DFT results

α-cristobalite SiO2(101) with 4.9 single silanols per nm², band of the symmetric C-H stretch of CH3 bonded to O (one mode per cell) at the reacting site after the step O-H* + Hf(MeCp)2Me(OMe) → O-Hf(MeCp)Me(OMe)* + MeCpH, 1.6 nm² cell; rev-vdW-DF2 (remark: the product may have lower forms); average interatomic distance in the bonds that stretch 1.104 Å
(0001)-oriented α-Al₂O₃ with a hydroxylated surface (15.3 bridging OH sites/nm²), band of the O-H stretch of hydrogen-bonded OH bonded to two Al and Ru (the lower in wavenumber of 2 such; one mode per cell) at the reacting site after the step O-H* + RuCp2 → O-Ru(C5H5)* + CpH, 1.4 nm² cell; r²SCAN+rVV10 (remark: the product may have lower forms); average interatomic distance in the bonds that stretch 0.978 Å; Cartesian force constant of the bonded pair projected onto the bond axis 41.9 eV/Å²; H-bond contact distance between H and O 2.04 Å
Rh(111) (clean), band of the antisymmetric N-C stretch of CH3 bonded to N (mixed with the rock of CH3 bonded to N; the higher in wavenumber of 2 such; one mode per cell) at the reacting site before the step NMe2* + H* → HNMe2 (earlier: HNMe2 dissociates at a bond to H), 1.0 nm² cell; r²SCAN+rVV10; average interatomic distance in the bonds that stretch 1.466 Å; Cartesian force constant of the bonded pair projected onto the bond axis 17.9 eV/Å²; weight of the assigned motion in the band 48 %
amorphous Si₃N₄ with surface NH₂ (4.3 nm⁻²) and NH (4.3 nm⁻²), band of the Si-N stretch of NH2 bonded to Si (mixed with the motion of the slab's own bonds; 6 modes per cell), 1.2 nm² cell; PBEsol (remark: one small patch, and a learned potential made the glass); average interatomic distance in the bonds that stretch 1.740 Å
hydrogen-terminated Si(001) 2×1 surface, band of the Si-B stretch of BH2 bonded to two Si (mixed with the wag of BH2 bonded to two Si; the higher in wavenumber of 2 such; one mode per cell) at the reacting site after the step BH3(g) + H* → BH2* + H2(g) (at a surface Si atom), 2.4 nm² cell; r²SCAN+rVV10 (remark: other bonds also changed, which the equation doesn't show; the product may have lower forms); average interatomic distance in the bonds that stretch 1.925 Å; Cartesian force constant of the bonded pair projected onto the bond axis 13.1 eV/Å²; weight of the assigned motion in the band 57 %
W(110) with 0.5 ML O in threefold hollows, (2×1), band of the Hf-Cl stretch of Cl bonded to Hf and W (mixed with the W-O stretch of O bonded to Hf and two W; one mode per cell) at the reacting site after the step HfCl4 → HfCl3* + Cl*, 1.1 nm² cell; r²SCAN+rVV10 (remark: the product may have lower forms); average interatomic distance in the bonds that stretch 2.440 Å; Cartesian force constant of the bonded pair projected onto the bond axis 7.7 eV/Å²; weight of the assigned motion in the band 61 %
bare Mo(110), band of the C-H stretch of CH bonded to two C and Mo (2 modes per cell) at the reacting site after the step C5H5* → C5H4* + H* (earlier: Cp is adsorbed alone), 1.1 nm² cell; rev-vdW-DF2 (remark: the product may have lower forms); average interatomic distance in the bonds that stretch 1.091 Å
amorphous InGaZnO₄ surface with 6.9 OH groups per nm², band of the Hf-O stretch of O bonded to Hf and two Zn (mixed with the symmetric Zn-O stretch of O bonded to Hf and two Zn; one mode per cell) at the reacting site before the step O-HfCl3* + H2O → O-HfCl2(OH)* + HCl (earlier: HfCl4 binds at O-H and loses Cl as HCl), 1.2 nm² cell; rev-vdW-DF2 (remark: one small patch, and a learned potential made the glass; other bonds also changed, which the equation doesn't show); average interatomic distance in the bonds that stretch 1.938 Å